Calculated properties

Crystal  Case  Theory  Remark  Result
amorphous As2Se3 network  one CO molecule, at the migration bottleneck of one glass model, centred 1.31 Å from the nearest atom before gas insertion, tightest contact 2.96 Å from guest O to host As  r²SCAN on r²SCAN+rVV10 geometries  not checked against measurements; a learned potential made the glass; a lower path may be missing  barrier to permeation (highest point of the easiest path through the glass, relative to the free gas) 1.10 eV; barrier to diffusion (highest point of the easiest path through the glass, relative to the lowest site) 0.95 eV
amorphous TiSi2O6  one NO molecule  r²SCAN on r²SCAN+rVV10 geometries  not checked against measurements; a learned potential made the glass; the search can miss sites where the gas takes an electron or reacts; in some cells the top is approximate, as no saddle converged  barrier to permeation (highest point of the easiest path through the glass, relative to the free gas, median over 5 cells) 0.95 eV
amorphous SnO2 network  one Ne atom, at one cell's bottleneck, in a ring of 5 Sn and 5 O atoms, centred 1.67 Å from the nearest atom of the undisturbed glass, closest contact Ne to O 2.22 Å  PBE0-D3(BJ) on r²SCAN+rVV10 geometries  not checked against measurements; a learned potential made the glass  barrier to permeation (highest point of the easiest path through the glass, relative to the free gas) 1.90 eV; barrier to diffusion (highest point of the easiest path through the glass, relative to the lowest site) 1.56 eV
normal-density SiO2 continuous random network generated by bond switching  one Cl2 molecule, at one cell's bottleneck, in a ring of 8 Si and 8 O atoms, centred 2.34 Å from the nearest atom of the undisturbed glass, closest contact Cl to O 2.75 Å  PBE0-D3(BJ) on r²SCAN+rVV10 geometries  not checked against measurements; the glass is a bond-switching model  barrier to permeation (highest point of the easiest path through the glass, relative to the free gas) 0.66 eV; barrier to diffusion (highest point of the easiest path through the glass, relative to the lowest site) 1.14 eV
amorphous GeS2 network  one Cl2 molecule, at the migration bottleneck of one glass model, centred 1.77 Å from the nearest atom before gas insertion, tightest contact 3.04 Å from guest Cl to host S  rev-vdW-DF2 on r²SCAN+rVV10 geometries  not checked against measurements; a learned potential made the glass; for the intact gas, which may also react with the glass; the gas reacts beyond the saddle; the barrier is only a lower bound for its path  barrier to permeation (highest point of the easiest path through the glass, relative to the free gas) 0.37 eV; barrier to diffusion (highest point of the easiest path through the glass, relative to the lowest site) 0.88 eV
amorphous GeO2 network  one Ar atom, at one cell's bottleneck, in a ring of 7 Ge and 7 O atoms, centred 1.51 Å from the nearest atom of the undisturbed glass, closest contact Ar to O 2.69 Å  r²SCAN+rVV10  not checked against measurements; a learned potential made the glass  barrier to permeation (highest point of the easiest path through the glass, relative to the free gas) 1.61 eV; barrier to diffusion (highest point of the easiest path through the glass, relative to the lowest site) 1.91 eV; zero-point correction to the barrier to permeation 0.02 eV
amorphous Y2O3 network  one He atom  rev-vdW-DF2 on r²SCAN+rVV10 geometries  not checked against measurements; a learned potential made the glass; in some cells counted from a lower form of the glass  barrier to permeation (highest point of the easiest path through the glass, relative to the free gas, median over 5 cells) 1.48 eV; barrier to diffusion (highest point of the easiest path through the glass, relative to the lowest site, median over 5 cells) 1.16 eV
amorphous La2Si2O7 network  one triplet O2 molecule, at one cell's bottleneck, in a ring of 2 La, 2 Si and 4 O atoms, centred 2 Å from the nearest atom of the undisturbed glass, closest contact O to O 2.37 Å  r²SCAN on r²SCAN+rVV10 geometries  not checked against measurements; a learned potential made the glass; bonds of the glass change; the search can miss sites where the gas takes an electron or reacts; a lower path may be missing  barrier to permeation (highest point of the easiest path through the glass, relative to the free gas) 2.09 eV; barrier to diffusion (highest point of the easiest path through the glass, relative to the lowest site) 1.68 eV